First-principles data

compound & space group & system & functional & result \\
\hline
CsH2SbO4 & P21 & - & MACE-MPA-0 (machine-learned potential) & bulk modulus 17 GPa \\
Ge3Hf3N8 & P-6, hexagonal & biaxially strained by -2% in the (0001) plane & PET-OMat-S (machine-learned potential) & volume 14.5 Å³ per atom \\